Simulation summary

| Compound | Space group | System | Functional | Electron affinity (EA) [eV] |
|---|---|---|---|---|
| NaCdAs | F-43m | (110) surface, 18.4 Å film | r²SCAN+rVV10 | 3.43 |